Within r2SCAN on HSE06 geometries, a complex of a fluorine dopant on an oxygen site and a scandium dopant on a hafnium site in HfZrO4 in Pc, no. 7 (polar orthorhombic phase, Hf and Zr in alternate (001) planes, charge -1, spin 1/2, on the O site with 2 Hf and 1 Zr at a mean 2.11 Å, about C1 symmetry, nucleus: Hf with 7 O at 2.06 to 2.32 Å, 3.26 Å from the atom with the most spin) (remark: hardly checked against measurements for such a metal; the isotropic part lacks core polarization) is found to have an isotropic component of the ¹⁷⁷Hf hyperfine tensor of -15.8 MHz and a dipolar ¹⁷⁷Hf hyperfine coupling constant T (A∥ = a_iso + 2T) of 1.89 MHz.
Within PBEsol on HSE06 geometries, a complex of a sulfur dopant on an oxygen site and a sulfur dopant on an oxygen site in monoclinic HfO2 (charge -1, spin 1/2, on the O site with 3 Hf at a mean 2.08 Å and the O site with 3 Hf at a mean 2.08 Å, about C1 symmetry, nucleus: Hf with 7 O at 2.04 to 2.20 Å, 4.02 Å from the atom with the most spin) (remark: hardly checked against measurements for such a metal; the orbital term is left out, and may be large; the isotropic part lacks core polarization) is found to have an isotropic component of the ¹⁷⁷Hf hyperfine tensor of 35.6 MHz and a dipolar ¹⁷⁷Hf hyperfine coupling constant T (A∥ = a_iso + 2T) of -0.86 MHz.